- rhombohedral RaTiO$_{3}$ (space group R$\bar{3}$, rhombohedral): r2SCANh theoretical band gap E$_{g}$ 4.59 eV
- M'-LuTaO4 (space group P2/c): r2SCAN+rVV10 theoretical band gap E$_{g}$ 4.57 eV
- rhombohedral AgBiS$_{2}$ (space group R$\bar{3}$m, rhombohedral): r2SCAN+D4 theoretical band gap E$_{g}$ 0.77 eV; vs observed: AgBiS2 (phase not stated): optical gap = 0.9 eV (reflectivity)
- trigonal HfSeS (space group P3m1, trigonal): HSE06 theoretical band gap E$_{g}$ 1.52 eV
- trigonal Rb$_{2}$CoSe$_{2}$F (space group P$\bar{3}$m1, trigonal): HSE06 theoretical band gap E$_{g}$ 1.71 eV
- orthorhombic Y$_{2}$TeSe$_{2}$ (space group Immm, orthorhombic): HSE06 theoretical band gap E$_{g}$ 2.22 eV
- rhombohedral LiLaS$_{2}$ (space group R$\bar{3}$m, rhombohedral): HSE06 theoretical band gap E$_{g}$ 2.93 eV
- rhombohedral Gd$_{2}$ZrPt$_{2}$ (space group R$\bar{3}$, rhombohedral): r2SCAN theoretical band gap E$_{g}$ 0.00 eV
- cubic CsNa$_{2}$Bi (space group Fm$\bar{3}$m, cubic): HSE06 theoretical band gap E$_{g}$ 0.65 eV
- CaSnO3 (space group Cmcm): HSE06 theoretical band gap E$_{g}$ 4.33 eV; vs observed: CaSnO3 (perovskite, Pnma): optical gap = 4.44 eV
- cubic Rb$_{2}$CaMgH$_{6}$ (space group Fm$\bar{3}$m, cubic): HSE06 theoretical band gap E$_{g}$ 4.44 eV
- triclinic LiMgCr$_{2}$O$_{7}$ (space group P1, triclinic): r2SCAN+U theoretical band gap E$_{g}$ 0.83 eV
- tetragonal Cs$_{2}$LiYBi$_{2}$ (space group P$\bar{4}$m2, tetragonal): HSE06 with spin-orbit coupling theoretical band gap E$_{g}$ 1.48 eV
- hexagonal AcHBr$_{2}$ (space group P6$_{3}$/mmc, hexagonal): rev-vdW-DF2 theoretical band gap E$_{g}$ 4.13 eV
- cubic Ba$_{2}$TbVO$_{6}$ (space group Fm$\bar{3}$m, cubic): r2SCAN (remark: 4f levels left out) theoretical band gap E$_{g}$ 1.79 eV
- trigonal HgSb$_{2}$O$_{6}$ (space group P$\bar{3}$1m, trigonal): r2SCAN theoretical band gap E$_{g}$ 1.18 eV
- monoclinic Ta$_{2}$O$_{4}$TeI (space group Cm, monoclinic): HSE06 theoretical band gap E$_{g}$ 0.00 eV
- hexagonal LiC$_{6}$Br (space group P$\bar{6}$m2, hexagonal): HSE06 theoretical band gap E$_{g}$ 0.12 eV
- delafossite CuAlO2 (space group R-3m): DD-r2SCANH with spin-orbit coupling theoretical band gap E$_{g}$ 3.95 eV
- hexagonal MgTeO$_{3}$ (space group P6$_{3}$mc, hexagonal): HSE06 theoretical band gap E$_{g}$ 5.68 eV
- monoclinic Ca$_{6}$Ti$_{6}$GeF$_{40}$ (space group C2/m, monoclinic): HSE06 theoretical band gap E$_{g}$ 6.64 eV
- hexagonal Lu$_{6}$MnTe$_{2}$ (space group P$\bar{6}$2m, hexagonal): r2SCAN theoretical band gap E$_{g}$ 0.00 eV
- tetragonal Tl$_{2}$AgScF$_{6}$ (space group P$\bar{4}$m2, tetragonal): HSE06 theoretical band gap E$_{g}$ 3.67 eV
- KMgSb (space group P4/nmm): PBE theoretical band gap E$_{g}$ 1.27 eV
- CuBr-IV (space group P4/nmm): HSE06 theoretical band gap E$_{g}$ 2.52 eV; vs observed: CuBr (zinc blende, F-43m): band gap = 2.91 eV (300 K)
- tetragonal VFeCoBe (space group P4$_{2}$/mmc, tetragonal): r2SCAN theoretical band gap E$_{g}$ 0.00 eV
- hexagonal RbPbSb (space group P6$_{3}$mc, hexagonal): HSE06 theoretical band gap E$_{g}$ 0.64 eV
- monoclinic OsAsTe (space group P2$_{1}$, monoclinic): HSE06 theoretical band gap E$_{g}$ 1.69 eV
- KPdCrF6 (space group P42/mmc): r2SCAN+U theoretical band gap E$_{g}$ 1.80 eV
- NaNiSe2 (space group R-3m): r2SCAN+rVV10 theoretical band gap E$_{g}$ 0.00 eV
- tetragonal LaOF (space group P4/nmm, tetragonal): HSE06 theoretical band gap E$_{g}$ 3.80 eV
- monoclinic Pd$_{7}$Se$_{2}$ (space group P2$_{1}$/c, monoclinic): r2SCAN theoretical band gap E$_{g}$ 0.00 eV